Q: What does r2SCAN+rVV10 give for MoV₂S₆ [C2/m]?
A: The V/N is 17.8 Å^3/atom.

Task: estimate the r²SCAN result for La2MgZn4Al3 [P-4m2] (remark: metallic, and in good metals electrons carry most of the heat).
Answer: K/μ 1.49, longitudinal elastic wave velocity (vl) 5.07 km/s, vt 3.02 km/s, vm 3.34 km/s, Debye characteristic temperature 362 K and minimum phonon thermal conductivity 0.82 W/mK

Task: estimate the r²SCAN result for Sc₆GeAs₅ [C2/m].
Answer: ε′(633 nm) 6.4 and ε″(633 nm) 11

Q: What does r²SCAN give for AlAg₂Ca₂ [C2/m]?
A: The E_form is -0.30 eV/atom.

Task: estimate the HSE result for RhAg₂KCl₈ [P1̄].
Answer: calculated bandgap energy 0.95 eV

Task: estimate the r2SCAN+rVV10 shifted to the HSE06 gap result for ScZnCsTe₂Se [Cmcm].
Answer: refractive index na at 589 nm 3.28, nb(589 nm) 2.75 and index of refraction along c at a wavelength of 589 nm 2.99

Q: What does r²SCAN give for ZnNi₄Sc₂Ge₃ [P4̄m2]?
A: The modulus of rigidity is 43.0 GPa, the E is 117 GPa, the ν is 0.36, the density is 6.89 g cm⁻³, the bulk modulus (K) is 139 GPa and the elastic anisotropy index Aᵁ is 0.44.

Task: estimate the r2SCAN + SOC result for yttrium(III) chloride [C2/m].
Answer: spin-splitting energy ΔE (VB) 0.00 meV, valence-band linear Rashba/Dresselhaus spin-splitting coefficient 0.00 eV Å, spin splitting of the conduction band 0.00 meV and conduction-band spin-splitting constant α 0.00 eV Å